{"compound": "βII-Li2ZnSiO4", "method": "r2SCAN meta-GGA", "largest shear thickness coupling k2 [%]": 8.3, "largest clamped film e31f [C/m²]": 0.75, "largest harvesting figure [GPa]": 8.8}
{"compound": "orthorhombic Cs3TaS4", "space_group": "Pnma, orthorhombic", "method": "r2SCAN+rVV10", "rms displacement at 298 K (S, a) [Å]": 0.157, "rms displacement at 298 K (S, b) [Å]": 0.191, "rms displacement at 298 K (S, c) [Å]": 0.165}